Calculated properties

DFT-PBEsol gives a neutral vacant oxygen site (site 4 of 8) in quadruple perovskite BiMn$_7$O$_{12}$ (Cm, monoclinic) (40 atoms/cell) a density of states within about 0.4 eV of the Fermi level of 0.410 states/eV per atom, a spin polarisation near the Fermi level of -7.77 %, a net spin moment of the cell of 55.41 μB and a largest spin moment on one atom of 3.754 μB.
r2SCAN+rVV10 predicts that Ta substituting for Cr in FrCrN2 (Fd-3m) (1 in 8) has a density of states within about 0.4 eV of the Fermi level of 0.401 states/eV per atom.
rev-vdW-DF2 predicts that germanium-site magnesium (site 2 of 3) in IrGe$_4$ (P3$_1$21, trigonal) (on 1 of 24 sublattice sites) has a density of states within about 0.4 eV of the Fermi level of 0.287 states/eV per atom.
DFT-PBEsol gives K substituting for Hf in 1T-HfTe2 (P-3m1) (1 in 9) a density of states within about 0.4 eV of the Fermi level of 0.366 states/eV per atom.
DFT (LDA) predicts that SrCu$_4$Sn$_2$ (I4/mcm, tetragonal) has a density of states within about 0.4 eV of the Fermi level of 0.289 states/eV per atom.
WC gives Zr$_3$Cu$_4$Si$_4$ (C2/m, monoclinic) a density of states within about 0.4 eV of the Fermi level of 0.423 states/eV per atom.
DFT-HSE06 gives a neutral vacant vanadium site (site 3 of 4) in V$_{15}$Rh (Pm-3m, cubic) (32 atoms/cell) a density of states within about 0.4 eV of the Fermi level of 0.994 states/eV per atom.
rVV10 gives Hf4NbS10 (C2/m) a density of states within about 0.4 eV of the Fermi level of 0.290 states/eV per atom.
DFT-HSE06 gives chromium-site cobalt (4-fold site) in CuCr$_5$Se$_8$ (I-4m2, tetragonal) (on 1 of 10 sublattice sites) a density of states within about 0.4 eV of the Fermi level of 0.190 states/eV per atom, a spin polarisation near the Fermi level of 67.46 %, a net spin moment of the cell of 29 μB and a largest spin moment on one atom of 3.492 μB.
DFT-PBEsol gives Fe$_2$Co$_5$Ge (Pbam, orthorhombic) a density of states within about 0.4 eV of the Fermi level of 0.984 states/eV per atom, a spin polarisation near the Fermi level of -13.52 %, a shear modulus (Hill average) of 85.98 GPa, a Young's modulus (Hill average) of 227.9 GPa, a largest spin moment on one atom of 2.563 μB and a Poisson's ratio (Hill average) of 0.326.
r2SCAN+rVV10 predicts that a neutral titanium antisite on the molybdenum site in ZrTiMoCu (F-43m, cubic) (32 atoms/cell) has a density of states within about 0.4 eV of the Fermi level of 0.779 states/eV per atom.
r2SCAN+SOC predicts that a neutral vacant scandium site in MgZn2-type ScTc$_2$ (36 atoms/cell) has a density of states within about 0.4 eV of the Fermi level of 0.839 states/eV per atom.
DFT-HSE06 predicts that zirconium-site yttrium in Ba$_3$Zr$_2$TaO$_9$ (P-3m1, trigonal) (on 1 of 4 sublattice sites) has a density of states within about 0.4 eV of the Fermi level of 0.132 states/eV per atom.
DFT-HSE06 predicts that a neutral vacant hafnium site in MgHfRhGa (F-43m, cubic) (32 atoms/cell) has a density of states within about 0.4 eV of the Fermi level of 0.414 states/eV per atom.
vdW-DF3-opt2 gives niobium-site silicon in B1 NbC (on 1 of 16 sublattice sites) a density of states within about 0.4 eV of the Fermi level of 0.392 states/eV per atom.
DFT-r2SCAN predicts that a neutral Sn vacancy in Y5Rh2Sn (Fmmm) (32-atom cell) has a density of states within about 0.4 eV of the Fermi level of 0.851 states/eV per atom.
DFT-HSE06 gives phosphorus-site chlorine in HfZrAsP (P-6m2, hexagonal) (on 1 of 8 sublattice sites) a density of states within about 0.4 eV of the Fermi level of 0.262 states/eV per atom.
OFR2 predicts that a neutral Cu vacancy (next to 7 Al and 3 Cu) in ZrCu5Al7 (C2) (26-atom cell) has a density of states within about 0.4 eV of the Fermi level of 0.270 states/eV per atom.
DFT-PBEsol gives magnesium-site copper (next to 12 Co, 3 Mg and 1 Nb) in Mg$_3$NbCo$_8$ (P3m1, trigonal) (on 1 of 9 sublattice sites) a density of states within about 0.4 eV of the Fermi level of 1.167 states/eV per atom, a spin polarisation near the Fermi level of -39.16 %, a net spin moment of the cell of 24.38 μB and a largest spin moment on one atom of 1.341 μB.
HSE03 predicts that a neutral vacant indium site (site 1 of 3) in In$_3$GaP$_2$Sb$_2$ (Pm, monoclinic) (32 atoms/cell) has a density of states within about 0.4 eV of the Fermi level of 0.147 states/eV per atom.
BEEF-vdW gives MnSn$_2$ (I4/mcm, tetragonal) a density of states within about 0.4 eV of the Fermi level of 0.683 states/eV per atom, a spin polarisation near the Fermi level of -23.20 % and a largest spin moment on one atom of 2.799 μB. Measurements on it find an ordered moment of 2.36 μB (CuAl2 (C16) type, for Mn, 77 K, neutron diffraction).
DFT-HSE06 predicts that Nb substituting for Ta (site 2 of 2) in Ta3Ti2VC6 (P-1) (1 in 6) has a density of states within about 0.4 eV of the Fermi level of 0.269 states/eV per atom.
DFT-r2SCAN predicts that niobium-site tantalum (15-fold site) in Nb$_5$AlSn$_2$ (C2/c, monoclinic) (on 1 of 20 sublattice sites) (remark: doubtful: the cells may differ in a second way, such as a distortion that only some of them made, so their differences needn't come from the stated change) has a density of states within about 0.4 eV of the Fermi level of 0.570 states/eV per atom.
DFT-PBEsol gives a neutral vacant arsenic site (next to 6 Fe and 3 Ni) in FeNiAs (P31m, trigonal) (27 atoms/cell) (remark: not the ground state) a density of states within about 0.4 eV of the Fermi level of 0.827 states/eV per atom, a spin polarisation near the Fermi level of -45.86 %, a net spin moment of the cell of 17.39 μB and a largest spin moment on one atom of 2.476 μB.
DFT-HSE06 gives a neutral vacant yttrium site in Mg$_3$YPd$_4$ (P4/mmm, tetragonal) (32 atoms/cell) a density of states within about 0.4 eV of the Fermi level of 0.299 states/eV per atom.
DFT-PBEsol gives L12 TiPd3 (Pm-3m) (remark: doubtful: the average over energy may be far from the value at the Fermi level itself, and can even change the other way) a density of states within about 0.4 eV of the Fermi level of 0.841 states/eV per atom.
r2SCAN+rVV10 predicts that a neutral vacant platinum site (site 1 of 3) in Sn$_2$Pt$_3$S$_3$Se$_7$ (P3m1, trigonal) (45 atoms/cell) has a density of states within about 0.4 eV of the Fermi level of 0.259 states/eV per atom.
DFT-r2SCAN gives ZrMnGa5 (P4/mmm) a density of states within about 0.4 eV of the Fermi level of 0.385 states/eV per atom, a spin polarisation near the Fermi level of -7.91 % and a largest spin moment on one atom of 2.728 μB.
DFT-r2SCAN gives a neutral bismuth antisite on the silver site (4-fold site) in Ba$_2$YAg$_3$Bi$_4$ (P-4m2, tetragonal) (30 atoms/cell) a density of states within about 0.4 eV of the Fermi level of 0.298 states/eV per atom.
DFT-r2SCAN predicts that Hf$_2$VTa$_2$C$_5$ (Cm, monoclinic) has a density of states within about 0.4 eV of the Fermi level of 0.307 states/eV per atom.
DFT-r2SCAN gives Mg$_2$LaCo$_9$ (C2/m, monoclinic) a density of states within about 0.4 eV of the Fermi level of 0.852 states/eV per atom, a spin polarisation near the Fermi level of -62.55 % and a largest spin moment on one atom of 1.810 μB.
DFT-HSE06 predicts that ScInMnSe$_3$ (Cmcm, orthorhombic) (remark: not the ground state) has a density of states within about 0.4 eV of the Fermi level of 0.044 states/eV per atom, a spin polarisation near the Fermi level of -68.66 % and a largest spin moment on one atom of 4.312 μB.